Computed values

## α-cristobalite SiO2(101) surface with 4.9 single silanol groups per nm², band of the Si-O stretch of O bonded to Hf and Si (mixed with the Hf-O stretch of O bonded to Hf and Si; one mode per cell) at the reacting site after the step O-Hf(C5H5)(NMe2)2* → O-HfH(C5H5)(NMe2)* + MeN=CH2 (earlier: HfCp(NMe2)3 binds at O-H and loses NMe2 as HNMe2), 1.6 nm² cell
PBEsol results
remark: not checked against measurements; the product may have lower forms
IR band intensity per simulation cell (electric field along the surface normal): 380 km/mol

## β-Si3N4(0001) with 6.0 NH2/nm² and 6.0 NH/nm², band of the scissor of NH2 bonded to Si (2 modes per cell) at the reacting site before the step N-H* + SiH3(NiPr2) → N-SiH3* + HNiPr2, 1.5 nm² cell
PBEsol results
remark: not checked against measurements; rough, from few k-points
IR intensity per cell summed over both in-plane directions: 21 km/mol

## Si(001)-2×1 with adsorbed H on all spectator sites, band of the antisymmetric deformation of SiH3 bonded to Si (2 modes per cell) at the reacting site after the step Si2H6(g) → SiH3* + SiH3* (at the two atoms of one dimer (bare Si and bare C)), 2.4 nm² cell
r2SCAN+rVV10 results
remark: not checked against measurements; the product may have lower forms
IR band intensity per simulation cell (electric field along the surface normal): 10 km/mol